Formula  Space group  Case  Theory  Remark  Work function [eV]  expt.
InNiTh(10-10)  P-62m  12.5 Å thick film  r2SCAN+rVV10  -  3.18  -
beta-MoSi2  P6222  (0001) surface, 8.8 Å film  PBE  -  4.17  MoSi2 (I4/mmm): work function = 4.5 eV (approximate mid-value of reported values)
NiRuSi2(100)  Pmn21  7.5 Å thick film  PBEsol  -  4.71  -
Mn3Pt(10-10)  P63/mmc  8.9 Å thick film  PBEsol  doubtful  5.02  -
Al2C2TiV3(11-20)  P3m1  4.4 Å thick film  r2SCAN  -  3.93  -
PdSeS  Pca21  (100) surface, 5.7 Å film  PBE  -  4.88  -
RhRu2(001)  C2/c  8.5 Å thick film  r2SCAN  -  5.08  -
CuGeLi2(110)  F-43m  8.5 Å thick film  PBE  -  3.94  -
cubic CoGe(001)  -  9.3 Å thick film  SCAN  -  4.57  -
Si2WZr  -  film with its surfaces parallel to the (010) planes, ca. 10 Å thick, in the ordered crystal's own setting  r2SCAN  -  3.46  -
fluorite-type H2Lu(111)  -  8.7 Å thick film  PBE+D3  -  3.08  -
Al3Co(111)  Pm-3m  10.8 Å thick film  r2SCAN  -  4.33  -
Te  -  film with its surfaces parallel to the (10-11) planes, with a thickness of about 15 Å  PBEsol  -  5.17  -
FeMnP2Te6  R3  freestanding sheet, 1-layer  LDA  doubtful  4.81  -
B4OsRu(110)  Pmm2  7.3 Å thick film  vdW-DF  -  5.33  -
orthorhombic B2Ru(100)  -  11.4 Å thick film  PBEsol  -  5.12  -
Bi2MnTe4  -  neutral Bi-on-Mn antisite defect in a sheet, supercell of 28 atoms  PBEsol  -  4.02  -
Lu2In3N5  Immm  (001) surface, 8.3 Å film  PBE  -  4.66  -
WC-type NTa(11-20)  -  4.4 Å thick film  PBE  -  4.17  NTa (phase not stated): work function = 4.3 eV (film, approximate, gate metal)
NiSi4Ti(11-20)  R-3m  5.5 Å thick film  PBEsol  -  4.69  -
Pd3Fe  Pmmn  (100) surface, 4.4 Å film  PBE  -  4.97  -
B20 MnSi(001)  -  6.7 Å thick film  BLYP  -  3.75  -
AsNbSi(100)  P4/nmm  5.2 Å thick film  r2SCAN+D3(BJ)-ATM  -  4.59  -
CrFeTe2(11-20)  P-3m1  6.0 Å thick film  PBEsol  -  4.43  -